First-principles data

Formula & Space group & Case & Functional & Remark & Result \\
\hline
W2InCuO8 & C2/c, No. 15 & vacancy on the W sublattice & r2SCAN with HSE06 band edges & further charges may be stable & (-5/-6) level relative to the valence band maximum 1.64 eV; (-5/-6) level's depth below the conduction band minimum 0.05 eV \\
rubidium tetrachlorocadmate (101) surface & I4/mmm, No. 139 & top layer a half-occupied layer of Cl, then Rb, from the bulk band edges & HSE & - & VBM depth below vacuum 7.10 eV \\
molybdenum sulfide selenide & P-3m1, No. 164 & Re atom occupying a Mo lattice site & r2SCAN+rVV10 with HSE06 band edges & - & ZPL position for hole capture by a center of charge 0 0.87 eV; Franck–Condon shift for hole capture at charge 0 0.12 eV; average phonon energy for hole capture in charge state 0 24 meV; lower-bound Huang-Rhys factor for capture of a hole by the defect with charge 0 4.9; classical barrier height Eb for nonradiative h⁺ capture at q = 0 1.23 eV; PL peak position for radiative hole capture by the 0 charge state 0.76 eV \\
CaPtSi & P21/c & (100) surface, ending in Ca over Si & r²SCAN & - & surface formation energy 0.81 J m⁻² \\